Computed values

tetragonal In2PTe (P4/mmm, #123) / HSE06 hybrid DFT (remark: doubtful: it includes the strain energy of another functional's geometry) / enthalpy of mixing ΔH_mix from the Fm-3m end members InTe and InP: 118.5 meV per atom
cubic In4PTe3 (Pm-3m, #221) / TM (remark: doubtful: the cell and its end members may not have kept one structure) / enthalpy of mixing ΔH_mix from the Fm-3m end members InTe and InP: 83.59 meV per atom
cubic In4P3Te (Pm-3m, #221) / DFT (PBEsol) (remark: doubtful: the cell and its end members may not have kept one structure) / enthalpy of mixing ΔH_mix from the Fm-3m end members InTe and InP: 85.63 meV per atom